First-principles data

At the HSE06 ΔSCF level, a Si atom (bonded to 1 Cl at 2.07 Å and 3 Si at 2.30 to 2.37 Å; bonded to the added Cl; 0.9 Å into the Si from the interface) at a Si dangling bond (backed by three Si, a centre of the Pb family) with added Cl (charge 0; 0.2 Å into the Si from the interface) in a stack of SiO2/Si(001) stack (structure 3) (remark: atoms' shifts narrowly missed their lab check; one small model of the interface; the frozen core made Si's shifts 12% too large in test molecules) shows a Si 2p core-level shift relative to the same atom in the defect-free structure of 0.72 eV.
According to r2SCAN ΔSCF, O(i) in alpha-quartz SiO2 in No. 154 (charge -2, atom: Si with 5 O at 1.67 to 1.76 Å and 1 Si at 2.58 Å, 1.7 Å from the defect) (remark: such values missed their lab check; the frozen core may make Si's shifts 10 to 20% too large) has a change in silicon 2p binding energy from its perfect-crystal value of -3.06 eV, a Si 2p BE shift due to initial-state effects, relative to the perfect lattice of -2.76 eV and a core-hole screening component of the silicon 2p XPS chemical shift vs. the defect-free crystal of -0.30 eV.
At the r2SCAN ΔSCF level, Sn(Si)–N(Si) in Si (charge +1, atom: Si with 1 N at 1.96 Å and 3 Si at 2.39 to 2.42 Å, 2.0 Å from the defect) (remark: such values missed their lab check; one k-point can split like atoms by about 0.3 eV; the frozen core may make Si's shifts 10 to 20% too large) shows a change in silicon 2p binding energy from its perfect-crystal value of 1.40 eV, a Si 2p BE shift due to initial-state effects, relative to the perfect lattice of 1.39 eV and a core-hole screening component of the silicon 2p XPS chemical shift vs. the defect-free crystal of 0.01 eV.
At the r2SCAN ΔSCF on HSE06 geometries level, a Si atom (bonded to 1 O at 1.64 Å and 3 C at 1.88 to 1.89 Å; 2.2 Å from the defect's centre; 0.3 Å into the 4H-SiC from the interface at the C face (000-1) of 4H-SiC) at interstitial C (charge 0; 2.4 Å into the 4H-SiC from the interface at the C face (000-1) of 4H-SiC) in a stack of SiO2/4H-SiC stack with (0001) and (000-1) interfaces (remark: atoms' shifts narrowly missed their lab check; one small model of the interface; the frozen core made Si's shifts 12% too large in test molecules) shows a ΔE_B(Si 2p) relative to the mean E_B inside the 4H-SiC without the defect of 0.66 eV.
At the HSE06 ΔSCF level, a Si atom (bonded to 1 F at 1.60 Å, 1 O at 1.65 Å and 2 Si at 2.30 to 2.32 Å; bonded to the added F; 0.7 Å into the Si from the Si/SiO2 interface at the channel's upper face) at a Si dangling bond (backed by two Si and one O) with added F (charge 0; 0.2 Å into the Si from the Si/SiO2 interface at the channel's upper face) in a stack of HfO2-on-SiO2 dielectric stack on the (001) surface of silicon (remark: atoms' shifts narrowly missed their lab check; one small model of the interface; the frozen core made Si's shifts 12% too large in test molecules) shows a Si 2p core-level shift relative to the same atom in the defect-free structure of 0.94 eV.
According to PBEsol ΔSCF on HSE06 geometries, a Si atom (bonded to 4 O at 1.62 to 1.63 Å; 2.4 Å into the amorphous SiO2 from the Si0.5Ge0.5/SiO2 interface at the channel's lower face) in a stack of HfO2/SiO2 on Si0.5Ge0.5(001) pseudomorphically strained to Si (remark: atoms' shifts narrowly missed their lab check; one small model of the interface; the alloy is an ordered stand-in; the frozen core made Si's shifts 12% too large in test molecules; includes this model's interface dipole) has a core-level shift (CLS) of Si 2p from its mean binding energy at interior sites of the Si0.5Ge0.5 of 3.50 eV, an initial-state Si 2p binding-energy shift with respect to the average line position in the Si0.5Ge0.5 interior of 1.46 eV and a Si 2p final-state shift vs. the mean BE inside the Si0.5Ge0.5 layer of 2.04 eV.